r2SCAN run on SnInAu2Ag4 (space group P3m1, trigonal), SL with (m, n) = (1, 1) (remark: doubtful: differences from other cells or methods may come from unequal k-meshes, smearings or other settings) finished: mean NN distance = 2.913 angstrom, a-axis lattice constant = 3.038 angstrom, unit-cell edge length c = 19.20 angstrom, average nearest-neighbor distance around In (CN = 12) = 3.015 angstrom
MS-PBEl run on PrNi2In (space group Pmma) finished: total magnetic moment per atom = 0.53 μB/atom
PET-OMat-S (machine-learned potential) run on Ni2CoMn (space group P4/mmm, tetragonal) finished: formation enthalpy = -0.05 eV/atom
SevenNet-l3i5 (machine-learned potential) run on AuAgBa4O4F2 (space group C2/m, monoclinic) finished: cell volume per atom = 23.6 A^3/atom
SG4 run on HfWSi (space group Pnma) finished: formation enthalpy = -0.72 eV/atom
PBEsol run on Ni2IrCoHf2Si6 (space group R3m, rhombohedral), SL with (m, n) = (1, 1) finished: cell volume per atom = 14.9 A^3/atom
PBEsol run on SrBaC4 (space group Cm, monoclinic), SL with (m, n) = (1, 1) finished: cell volume per atom = 20.6 A^3/atom
rVV10 run on TaSe2 (space group R-3m, rhombohedral) finished: electronic density of states near the Fermi level (within about 0.4 eV) = 0.510 states/eV per atom